Formula  Space group  Theory  Mean atomic volume [Å³ per atom]
ZnRbP  P-6m2  MACE-MPA-0 (machine-learned potential)  27.3
In2Al2GaBP6  Cm  GGA-PBEsol  20.1